[scalar-relativistic MP2] isolated neutral Ge–Bi atom pair, lowest state found, head-on (180° c.m. scattering), c.m. energies (remark: not checked against measurements): closest-approach distance at 300 eV = 0.940 Å
[scalar-relativistic CCSD(T)] Rh–Rh pair (neutral atoms, isolated), lowest state found, head-on (180° c.m. scattering), c.m. energies (remark: not checked against measurements): closest-approach distance at 3000 eV = 0.4946 Å
[scalar-relativistic MP2] isolated neutral Kr–Re atom pair, lowest state found, head-on (180° c.m. scattering), c.m. energies (remark: not checked against measurements; lacks spin-orbit coupling, which matters here): closest-approach distance at 1 eV = 2.528 Å, closest-approach distance at 3 eV = 2.130 Å, closest-approach distance at 10 eV = 1.773 Å, closest-approach distance at 30 eV = 1.480 Å, closest-approach distance at 100 eV = 1.184 Å
[scalar-relativistic CCSD(T)] isolated neutral Mg–Zr atom pair, lowest state found, head-on (180° c.m. scattering), c.m. energies (remark: not checked against measurements; less sure, as one determinant describes the pair poorly): closest-approach distance at 1 eV = 2.349 Å
[scalar-relativistic LDA] isolated neutral Ti–Zr atom pair, lowest state found, head-on (180° c.m. scattering), c.m. energies (remark: not checked against measurements): closest-approach distance at 1 eV = 1.572 Å, closest-approach distance at 3 eV = 1.525 Å, closest-approach distance at 10 eV = 1.416 Å, closest-approach distance at 30 eV = 1.252 Å, closest-approach distance at 100 eV = 1.022 Å, closest-approach distance at 300 eV = 0.802 Å
[scalar-relativistic PBE0] an isolated pair of neutral Ni and Au atoms, lowest electronic state found, head-on collision, by centre-of-mass energy (remark: not checked against measurements): closest-approach distance at 1000 eV = 0.657 Å, closest-approach distance at 3000 eV = 0.4828 Å
[scalar-relativistic r2SCAN] isolated neutral Ni–Cs atom pair, lowest state found, head-on (180° c.m. scattering), c.m. energies (remark: not checked against measurements): closest-approach distance at 1 eV = 1.859 Å, closest-approach distance at 3 eV = 1.742 Å, closest-approach distance at 10 eV = 1.555 Å, closest-approach distance at 30 eV = 1.341 Å, closest-approach distance at 100 eV = 1.087 Å, closest-approach distance at 300 eV = 0.867 Å
[scalar-relativistic PBE0] an isolated pair of neutral V and Kr atoms, lowest electronic state found, head-on collision, by centre-of-mass energy (remark: not checked against measurements): closest-approach distance at 1 eV = 2.203 Å, closest-approach distance at 3 eV = 1.945 Å, closest-approach distance at 10 eV = 1.648 Å, closest-approach distance at 30 eV = 1.362 Å, closest-approach distance at 100 eV = 1.056 Å, closest-approach distance at 300 eV = 0.807 Å
[scalar-relativistic ωB97M-V] isolated neutral Li–Pb atom pair, lowest state found, head-on (180° c.m. scattering), c.m. energies (remark: not checked against measurements): closest-approach distance at 300 eV = 0.567 Å, closest-approach distance at 1000 eV = 0.3669 Å, closest-approach distance at 3000 eV = 0.2284 Å
[scalar-relativistic ωB97M-V] isolated neutral Ag–Lu atom pair, lowest state found, head-on (180° c.m. scattering), c.m. energies (remark: not checked against measurements): closest-approach distance at 1 eV = 2.059 Å, closest-approach distance at 3 eV = 1.928 Å, closest-approach distance at 10 eV = 1.702 Å, closest-approach distance at 30 eV = 1.458 Å, closest-approach distance at 100 eV = 1.183 Å, closest-approach distance at 300 eV = 0.948 Å
[scalar-relativistic r2SCAN] isolated neutral Co–Tl atom pair, lowest state found, head-on (180° c.m. scattering), c.m. energies (remark: not checked against measurements; r2SCAN's free Co atom has a configuration that isn't the lowest in CCSD(T); lacks spin-orbit coupling, which matters here): closest-approach distance at 1 eV = 1.952 Å, closest-approach distance at 3 eV = 1.843 Å, closest-approach distance at 10 eV = 1.644 Å, closest-approach distance at 30 eV = 1.413 Å, closest-approach distance at 100 eV = 1.139 Å
[scalar-relativistic CCSD(T)] isolated neutral Be–P atom pair, lowest state found, head-on (180° c.m. scattering), c.m. energies (remark: not checked against measurements): closest-approach distance at 1000 eV = 0.2498 Å, closest-approach distance at 3000 eV = 0.1324 Å
[scalar-relativistic CCSD(T)] an isolated pair of neutral Mn and Cs atoms, lowest electronic state found, head-on collision, by centre-of-mass energy (remark: not checked against measurements): closest-approach distance at 1 eV = 2.851 Å, closest-approach distance at 30 eV = 1.426 Å, closest-approach distance at 100 eV = 1.119 Å, closest-approach distance at 300 eV = 0.871 Å, closest-approach distance at 1000 eV = 0.621 Å, closest-approach distance at 3000 eV = 0.4453 Å
[scalar-relativistic MP2] isolated neutral Si–Zr atom pair, lowest state found, head-on (180° c.m. scattering), c.m. energies (remark: not checked against measurements): closest-approach distance at 1 eV = 1.769 Å, closest-approach distance at 3 eV = 1.688 Å, closest-approach distance at 10 eV = 1.517 Å, closest-approach distance at 30 eV = 1.293 Å, closest-approach distance at 100 eV = 1.022 Å, closest-approach distance at 300 eV = 0.755 Å
[scalar-relativistic MP2] an isolated pair of neutral S and Ag atoms, lowest electronic state found, head-on collision, by centre-of-mass energy (remark: not checked against measurements): closest-approach distance at 1000 eV = 0.556 Å, closest-approach distance at 3000 eV = 0.3796 Å
[scalar-relativistic ωB97M-V] isolated neutral Li–Ta atom pair, lowest state found, head-on (180° c.m. scattering), c.m. energies (remark: not checked against measurements): closest-approach distance at 300 eV = 0.531 Å, closest-approach distance at 1000 eV = 0.3471 Å, closest-approach distance at 3000 eV = 0.2182 Å
[scalar-relativistic MP2] an isolated pair of neutral Ba and Lu atoms, lowest electronic state found, head-on collision, by centre-of-mass energy (remark: not checked against measurements; less sure, as one determinant describes the pair poorly): closest-approach distance at 1 eV = 2.658 Å, closest-approach distance at 10 eV = 1.894 Å
[scalar-relativistic PBE0] isolated neutral Ni–Sn atom pair, lowest state found, head-on (180° c.m. scattering), c.m. energies (remark: not checked against measurements): closest-approach distance at 1000 eV = 0.619 Å, closest-approach distance at 3000 eV = 0.4475 Å
[scalar-relativistic MP2] isolated neutral Mn–Ru atom pair, lowest state found, head-on (180° c.m. scattering), c.m. energies (remark: not checked against measurements; less sure, as one determinant describes the pair poorly; far from CCSD(T), as second order isn't enough): closest-approach distance at 3 eV = 1.441 Å, closest-approach distance at 10 eV = 1.350 Å
[scalar-relativistic r2SCAN] isolated neutral Ge–Ir atom pair, lowest state found, head-on (180° c.m. scattering), c.m. energies (remark: not checked against measurements; lacks spin-orbit coupling, which matters here): closest-approach distance at 1 eV = 1.711 Å, closest-approach distance at 3 eV = 1.662 Å, closest-approach distance at 10 eV = 1.543 Å, closest-approach distance at 30 eV = 1.367 Å, closest-approach distance at 100 eV = 1.131 Å
[scalar-relativistic CCSD(T)] an isolated pair of neutral Be and Nb atoms, lowest electronic state found, head-on collision, by centre-of-mass energy (remark: not checked against measurements): closest-approach distance at 1000 eV = 0.3513 Å, closest-approach distance at 3000 eV = 0.2084 Å
[scalar-relativistic r2SCAN] an isolated pair of neutral Al atoms, lowest electronic state found, head-on collision, by centre-of-mass energy (remark: not checked against measurements): closest-approach distance at 1 eV = 1.850 Å, closest-approach distance at 3 eV = 1.718 Å, closest-approach distance at 10 eV = 1.461 Å, closest-approach distance at 30 eV = 1.129 Å, closest-approach distance at 100 eV = 0.811 Å, closest-approach distance at 300 eV = 0.594 Å
[scalar-relativistic Hartree-Fock] an isolated pair of neutral Sb and Lu atoms, lowest electronic state found, head-on collision, by centre-of-mass energy (remark: not checked against measurements): closest-approach distance at 1 eV = 2.284 Å, closest-approach distance at 3 eV = 2.128 Å, closest-approach distance at 10 eV = 1.864 Å, closest-approach distance at 30 eV = 1.572 Å, closest-approach distance at 100 eV = 1.256 Å, closest-approach distance at 300 eV = 0.985 Å
[scalar-relativistic ωB97M-V] isolated neutral Mn–Hg atom pair, lowest state found, head-on (180° c.m. scattering), c.m. energies (remark: not checked against measurements): closest-approach distance at 1000 eV = 0.653 Å, closest-approach distance at 3000 eV = 0.4726 Å